PdAg3(11-20) in P-6m2, film thickness 7.1 Å by PET-MAD-S 1.6 (machine-learned potential) → surface formation energy 1.2 J/m2
Cu2Bi2Al2S3Cl8 in P63/m, Sn atom occupying a Bi lattice site (SnBi), 1 out of 4 by PET-OMat-S (machine-learned potential) (remark: doubtful: it includes the strain energy of another functional's geometry) → ΔE_sub 0.0 eV
Zn2PI in R3m by SevenNet-0+D3(BJ) (machine-learned potential) → elastic stiffness constant C11 63.69 GPa, elastic stiffness constant C12 36.19 GPa, elastic stiffness constant C13 11.40 GPa, elastic stiffness constant C33 41.12 GPa, elastic stiffness constant C44 0.29 GPa
4H-germanium(10-10), d_slab = 13.9 Å, hydrogen termination by rev-vdW-DF2 (remark: doubtful: it includes the strain energy of another functional's geometry) → γ (relative to bulk and molecular H2) 0.541 J/m2
ordered W0.4Mo0.6N in P-6m2, neutral vacancy on the Mo sublattice (VMo) (site 1 of 2), 40-atom supercell by PBEsol → average outward movement of the atoms coordinating the defect site 0.029 angstrom, maximum change in position of a host atom 0.128 angstrom
B2 TiCo(110) in Pm-3m, film thickness 6.3 Å by r²SCAN (remark: doubtful: it includes the strain energy of another functional's geometry) → surface formation energy 2.3 J/m2
Nb2TaCN2 in I4mm, (110) surface, 4.4 Å film by r²SCAN → density of states within about 0.2 eV of the Fermi energy 0.471 states/eV per atom
La2SO6 in C2/c, (001) surface, 11.9 Å film by PBE → valence band maximum below the vacuum level 4.7 eV
MoSeTe, neutral Te-on-Se antisite defect (TeSe) (site 1 of 2) in a sheet, 36-atom supercell by optB88-vdW → calculated energy gap between occupied and unoccupied states 0.104 eV
TaW3Ge4Si4 in Cm by PBEsol → V/N 14 A^3/atom
GaAlInP3(11-20) in P3m1, film thickness 7.9 Å by HSE06 → calculated energy gap 2.0 eV
alpha-cristobalite silica(001), film thickness 7.0 Å by HSE06@PBE → CBM depth below vacuum 4.0 eV; vs expt.: SiO2 (phase not stated): electron affinity = 0.9 eV